Computed values

With r²SCAN+rVV10, we obtain for TlGdSiSe$_4$ (P2$_1$) an average Bader volume of Tl of 31.0 Å³, an average Bader volume of Gd of 17.7 Å³, an average Bader volume of Si of 7.7 Å³ and an average Bader volume of Se of 33.7 Å³.
With DFT-r2SCAN, we obtain for Ni$_2$Rh$_3$Pt (C2/m) an average Bader volume of Ni of 10.5 Å³, an average Bader volume of Rh of 13.8 Å³ and an average Bader volume of Pt of 16.6 Å³.
With DFT-r2SCAN, we obtain for Fe$_4$Ni$_{15}$Ge (P4/mmm) an average Bader volume of Fe of 10.1 Å³, an average Bader volume of Ni of 11.0 Å³ and an average Bader volume of Ge of 12.5 Å³.
With DFT-r2SCAN, we obtain for PtTl$_2$ (I4/mcm) an average Bader volume of Pt of 21.1 Å³ and an average Bader volume of Tl of 23.3 Å³.
With DFT-r2SCAN, we obtain for Zr$_2$TiNi$_2$Pd$_2$As$_4$ (Pm) an average Bader volume of Zr of 13.7 Å³, an average Bader volume of Ti of 10.6 Å³, an average Bader volume of Ni of 13.5 Å³, an average Bader volume of Pd of 17.7 Å³ and an average Bader volume of As of 20.7 Å³.
With r²SCAN+rVV10, we obtain for C12H6O4S2 (P21/c) an average Bader volume of C of 9.8 Å³, an average Bader volume of H of 5.6 Å³, an average Bader volume of O of 13.7 Å³ and an average Bader volume of S of 23.8 Å³.
With DFT-r2SCAN, we obtain for Mg$_5$Pd$_{10}$Si$_{16}$ (F$\bar{4}$3m) an average Bader volume of Mg of 6.4 Å³, an average Bader volume of Pd of 21.5 Å³ and an average Bader volume of Si of 15.6 Å³.
With DFT-r2SCAN, we obtain for TiIr$_2$Al$_3$ (Pmc2$_1$) an average Bader volume of Ti of 9.8 Å³, an average Bader volume of Ir of 31.0 Å³ and an average Bader volume of Al of 6.2 Å³.